Simulation summary

| compound | symmetry | system | theory | result |
|---|---|---|---|---|
| TaW2N3 | R32 | under +2% of biaxial strain in the (0001) plane | DFT-PBEsol | unit-cell parameter a 5.082 angstrom; unit-cell edge length c 8.491 angstrom |
| SnSiGe₂ | No. 6 | In incorporated on the Si sublattice (site 1 of 3), 1-in-6 replacement | DFT-PBE | unit-cell parameter a 7.270 angstrom; unit-cell edge length b 4.200 angstrom; unit-cell edge length c 10.33 angstrom; mean distance between the dopant and its 4 nearest neighbours 2.623 angstrom; volume change per atom 2.476 % |
| HfTe₂ (hafnium ditelluride) | - | 2D form | DFT-PBE | unit-cell parameter a 3.974 angstrom; average nearest-neighbour interatomic distance 2.897 angstrom; vertical distance between the top and bottom atoms 3.539 angstrom; mean bond length at the Te site for 3-fold coordination 2.897 angstrom |
| GeSi₅ | No. 2 | C incorporated on the Ge sublattice, 1-in-4 replacement | DFT-PBEsol | unit-cell parameter a 3.805 angstrom; unit-cell edge length b 6.594 angstrom; unit-cell edge length c 10.03 angstrom; mean distance between the dopant and its 4 nearest neighbours 2.028 angstrom; volume change per atom -5.530 % |
| rhombohedral germanium monotelluride | - | Br incorporated on the Te sublattice, 1-in-16 replacement | DFT-PBEsol | unit-cell parameter a 4.140 angstrom; unit-cell edge length c 10.45 angstrom; mean distance between the dopant and its 6 nearest neighbours 3.028 angstrom; volume change per atom -0.582 % |
| TaNbCN | No. 156 | B incorporated on the C sublattice, 1-in-9 replacement | DFT-PBEsol | unit-cell parameter a 3.020 angstrom; unit-cell edge length c 5.438 angstrom; mean distance between the dopant and its 6 nearest neighbours 2.213 angstrom; volume change per atom 0.535 % |
| YSc₂In₂N₅ | No. 71 | - | DFT-PBEsol | unit-cell parameter a 3.269 angstrom; unit-cell edge length b 4.657 angstrom; unit-cell edge length c 16.30 angstrom; density ρ 6.405 g/cm^3; average nearest-neighbour interatomic distance 2.270 angstrom; minimum atomic pair distance r_min 2.216 angstrom |
| SiGe | No. 166 | - | DFT-r2SCAN | unit-cell parameter a 3.928 angstrom; unit-cell edge length c 38.43 angstrom |